{"compound": "MgO", "space_group": "Fm-3m", "system": "B on O's site, charge +3, B relaxed off the site, like an interstitial beside a vacancy", "method": "HSE06 hybrid DFT", "B–Mg distance (5th to 7th nearest Mg among the neighbors of B and of its initial site) [Å]": 3.59, "k_stretch(B–Mg) for the 5th–7th closest Mg to B among those adjacent to it or to its initial site [eV/Å²]": 0.9}